formula & symmetry & system & functional & result \\
\hline
AlBN2 & P3m1 & +1.5% biaxial strain in the (0001) plane & GW (G₀W₀@LDA) & calculated smallest direct gap 6.487 eV \\
InGaAl2Se6 & Cm & - & PBE & mean electron effective mass 0.23 electron masses \\